| Compound | Space group | Functional | Remark | Energy of mixing ΔE$_{mix}$ (reference states: Si$_{2}$N$_{2}$O and Ge$_{2}$N$_{2}$O, both in space group Cmc21) [meV per atom] |
|---|---|---|---|---|
| SiGeN$_{2}$O | P2$_{1}$, No. 4 | HSE06 | doubtful: it includes the strain energy of another functional's geometry | 2.561 |